Simulation summary

## Sc4Y3N7 [R-3m, No. 166], substitutional Ti impurity at the Y site (Ti_Y) (site 1 of 2), 1 out of 9
PBEsol results
remark: doubtful: it relaxed to a cell whose proportions differ from the given one's by over 8%
substitution energy: -0.2 eV

## Cu3PSe4 [Pmn21], C substituting for P, 1 in 4
PBEsol results
substitution energy: 2.4 eV

## Ga4BaO7 [C2/c, No. 15], substitutional N impurity at the O site (N_O) (site 3 of 4), 1 out of 14
GAM results
remark: doubtful: it includes the strain energy of another functional's geometry
substitution energy: 4.8 eV

## GaHg2CuSe4 [I-4, No. 82], substitutional Ni impurity at the Ga site (Ni_Ga), 1 out of 5
r2SCAN results
substitution energy: 1.6 eV

## Mn3SnN [Pm-3m], S substituting for N, 1 in 7
PET-OMat-S (machine-learned potential) results
substitution energy: 1.1 eV

## monoclinic Cu2SiS3, substitutional Ag impurity at the Si site (Ag_Si), 1 out of 6
r²SCAN+D3(BJ)-ATM results
substitution energy: 2.2 eV

## AgCu8 [I4/mmm], Mg substituting for Ag, 1 in 5
r²SCAN+SOC results
remark: doubtful: it includes the strain energy of another functional's geometry
substitution energy: -0.7 eV

## IrGe4 [P3121, No. 152], substitutional Sn impurity at the Ge site (Sn_Ge) (site 2 of 3), 1 out of 24
r2SCAN results
substitution energy: 0.1 eV